Simulation summary

* Si₂GeC₃ in Cm, monoclinic: CAM-B3LYP (remark: doubtful: it includes the strain energy of another functional's geometry) energy relative to the Cm order with 50% unlike pairs -0.175 meV/atom